Calculated properties

Task: estimate the SG4 result for Sc2Au3Zn [P-3m1].
Answer: volume 17.7 Å³/atom

Task: estimate the GFN1-xTB (tight binding) result for wurtzite indium arsenide [P6_3mc, #186] (under uniaxial strain of +2% in the [11-20] direction).
Answer: lowest optical phonon at the zone centre (negative if imaginary) 14.69 cm⁻¹